First-principles data

At the SevenNet-0 (machine-learned potential) level, the (11-20) surface of LaY (space group P-6m2) (8.9 Å film) shows an E_surf of 0.50 J/m^2.

According to WC, rhombohedral LaOF (11-20) (space group #166) (thickness t = 4.0 Å) has an E_surf of 0.88 J/m^2.

According to PBE, the (11-20) surface of Al4P3As (space group R3m) (3.9 Å film) has an E_surf of 0.66 J/m^2.

According to PBE, ordered Ta0.5Nb0.5As0.5P0.5 (1 0 0) (space group #44) (thickness t = 10.1 Å) has an E_surf of 2.37 J/m^2.

According to LDA, the (110) surface of Heusler MnNi2Sb (space group Fm-3m) (4.2 Å film) has an E_surf of 1.38 J/m^2.

At the PBEsol level, the (010) surface of TiTaAl4 (space group Amm2) (7.8 Å film) shows an E_surf of 1.96 J/m^2.

At the PBEsol level, the (11-20) surface of Mg3STe2 (space group P-3m1) (6.0 Å film) shows an E_surf of 0.71 J/m^2.

According to r²SCAN, the (100) surface of Ga4AlP2As3 (space group I-4m2) (7.9 Å film) has an E_surf of 0.80 J/m^2.

At the SevenNet-0 (machine-learned potential) level, the (010) surface of NbAs2 (space group C2/m) (6.8 Å film) shows an E_surf of 1.26 J/m^2.

According to PET-OMat-S (machine-learned potential), tetragonal rutile VO2 (1 0 0) (thickness t = 6.9 Å) has an E_surf of 1.04 J/m^2.

At the PBE level, Cs1 F2 N2 Re1 (0 0 1) (space group #15) (thickness t = 9.2 Å) (remark: doubtful: it includes the strain energy of another functional's geometry) shows an E_surf of 0.02 J/m^2.

At the CHGNet 0.3.0 (machine-learned potential) level, the (100) surface of SrCu2Sb2 (space group P4/nmm) (4.5 Å film) shows an E_surf of 0.31 J/m^2.

According to LDA, Co1 Si1 V1 (1 1 0) (space group #216) (thickness t = 3.8 Å) (remark: doubtful: it includes the strain energy of another functional's geometry) has an E_surf of 2.91 J/m^2.

At the r²SCAN level, Al6 As3 P2 Sb1 (0 1 0) (space group #8) (thickness t = 12.1 Å) shows an E_surf of 0.78 J/m^2.

At the PBE level, Nb1 O4 Y1 (1 0 0) (space group #4) (thickness t = 10.2 Å) (remark: doubtful: it includes the strain energy of another functional's geometry) shows an E_surf of 0.98 J/m^2.

According to MACE-MPA-0 (machine-learned potential), Mo1 Pb2 (0001) (space group #180) (thickness t = 10.1 Å) has an E_surf of 0.45 J/m^2.

At the PBEsol level, beta-InGaO3 (1 0 0) (thickness t = 6.4 Å) shows an E_surf of 0.48 J/m^2.

At the PBE level, the (11-20) surface of 15R-ZnS (space group R3m) (3.8 Å film) shows an E_surf of 0.30 J/m^2.

According to r²SCAN, C1 N2 Nb4 (1 0 0) (space group #139) (thickness t = 6.6 Å) (remark: doubtful: it includes the strain energy of another functional's geometry) has an E_surf of 1.77 J/m^2.

At the SevenNet-0 (machine-learned potential) level, Mg2 O4 Sn1 (1 0 0) (space group #55) (thickness t = 7.8 Å) shows an E_surf of 1.41 J/m^2.

According to SevenNet-0 (machine-learned potential), L10 PtFe (1 1 0) (thickness t = 9.5 Å) has an E_surf of 1.46 J/m^2.

According to MACE-MPA-0 (machine-learned potential), the (11-20) surface of KO3Cl phase II (space group R3m) (11.4 Å film) has an E_surf of 0.22 J/m^2.

At the PBE level, B1 MnO (0 0 1) (thickness t = 11.1 Å) (remark: not the ground state) shows an E_surf of 0.51 J/m^2.

According to r²SCAN, Co1 Ge1 Ni1 Si1 (0 1 0) (space group #31) (thickness t = 5.3 Å) (remark: doubtful: it includes the strain energy of another functional's geometry) has an E_surf of 2.25 J/m^2.